Computed values

As measured, Ag (Fm-3m) has a Debye temperature of 220 K (approximate, rounded value). Within PET-OMat-S (machine-learned potential), hcp Ag (space group P63/mmc) is found to have an elastic-constant Debye temperature TD of 201.3 K.

In the lab, Ga2O3 (C2/m) shows a formation enthalpy of -1083.3 kJ/mol, or -2.2455 eV/atom (298 K). Within MACE-MPA-0+D3(BJ) (machine-learned potential), corundum-type Ga₂O₃ is found to have a formation energy per atom of -2.08 eV atom⁻¹.